DFT results

Formula	Space group	System	Theory	Result
ordered In0.4Ga0.6As	Imm2, orthorhombic	+2% (001) biaxial strain	GFN1-xTB (tight binding)	total energy per atom referenced to zero strain 4.432 meV/atom; mean in-plane stress σ_∥ (positive = tensile) 1.413 GPa
TiNiGe	P-62m, hexagonal	+0.8% (10-10) biaxial strain	optPBE-vdW	mean density of states in a window of roughly ±0.2 eV centred on E_F 0.701 states/eV per atom; total energy per atom referenced to zero strain 1.309 meV/atom; mean in-plane stress σ_∥ (positive = tensile) 1.885 GPa
NpCo2	Fd-3m	+1.5% biaxial strain in the (001) plane	DFT (LDA)	magnetization M 0.60 μB/atom
β-manganese dioxide	P42/mnm, tetragonal	biaxially strained by +1.5% in the (001) plane, cell otherwise fixed	DFT-r2SCAN	magnetization M 0.00 μB/atom